Calculations on a P$_\text{Zn}$ center in sphalerite zinc telluride (q = +1, defect density 1×10²⁰ cm⁻³, without phonon-carrier scattering) with PBEsol (partly with r²SCAN force constants) + T-matrix and Boltzmann transport (remark: the same calculation in r2SCAN missed its lab check on dopants that give free carriers; from a small supercell, whose images affect the defect strongly) yield a ⟨τ$_{ph}$-def⁻¹⟩ at 0.5 THz (mass difference only) of 0.0073 ns⁻¹, a ⟨τ$_{ph}$-def⁻¹⟩ at 1 THz (mass difference only) of 0.19 ns⁻¹, a ⟨τ$_{ph}$-def⁻¹⟩ at 1.5 THz (mass difference only) of 2.8 ns⁻¹ and a ⟨τ$_{ph}$-def⁻¹⟩ at 2 THz (mass difference only) of 7.1 ns⁻¹. Calculations on Al on Zn's site in ZnInGaO4 in R3m (ordered model, charge +1, no free-carrier scattering, 1e20 defects/cm³) with PBEsol (partly with r²SCAN force constants) + T-matrix and Boltzmann transport (remark: the same calculation in r2SCAN missed its lab check on dopants that give free carriers; the real, disordered material conducts heat much less well) yield a ⟨τ$_{ph}$-def⁻¹⟩ at 1.5 THz (mass difference only) of 0.18 ns⁻¹. Calculations on a Cd$_\text{Si}$ center in 4H-carborundum (hexagonal Si position in the 4H lattice, charge q = +1, 3 unpaired e⁻, free-carrier scattering omitted, defects at 1E20/cm3) with PBEsol (partly with r²SCAN force constants) + T-matrix and Boltzmann transport (remark: the same calculation in r2SCAN missed its lab check on dopants that give free carriers; leaves out scattering by the defect's spin or reorientation; from a small supercell, whose images affect the defect strongly; sensitive to a small gap between the defect's levels) yield a ⟨τ$_{ph}$-def⁻¹⟩ at 2 THz (mass difference only) of 0.97 ns⁻¹, a ⟨τ$_{ph}$-def⁻¹⟩ at 3 THz (mass difference only) of 7.7 ns⁻¹, a ⟨τ$_{ph}$-def⁻¹⟩ at 4 THz (mass difference only) of 56 ns⁻¹, a ⟨τ$_{ph}$-def⁻¹⟩ at 6 THz (mass difference only) of 270 ns⁻¹, a ⟨τ$_{ph}$-def⁻¹⟩ at 8 THz (mass difference only) of 72 ns⁻¹ and a ⟨τ$_{ph}$-def⁻¹⟩ at 12 THz (mass difference only) of 61 ns⁻¹. With PBEsol (partly with r²SCAN force constants) + T-matrix and Boltzmann transport, we obtain for a Te$_\text{C}$ center in diamond (carbon) (q = +1, S = 1/2, n$_{def}$ = 1 × 10²⁰ cm⁻³, no scattering by free electrons or holes) (remark: the same calculation in r2SCAN missed its lab check on dopants that give free carriers; leaves out scattering by the defect's spin or reorientation; from a small supercell, whose images affect the defect strongly) a ⟨τ$_{ph}$-def⁻¹⟩ at 4 THz (mass difference only) of 8.4 ns⁻¹, a ⟨τ$_{ph}$-def⁻¹⟩ at 6 THz (mass difference only) of 210 ns⁻¹, a ⟨τ$_{ph}$-def⁻¹⟩ at 8 THz (mass difference only) of 690 ns⁻¹, a ⟨τ$_{ph}$-def⁻¹⟩ at 12 THz (mass difference only) of 92 ns⁻¹, a ⟨τ$_{ph}$-def⁻¹⟩ at 16 THz (mass difference only) of 58 ns⁻¹ and a ⟨τ$_{ph}$-def⁻¹⟩ at 24 THz (mass difference only) of 80 ns⁻¹.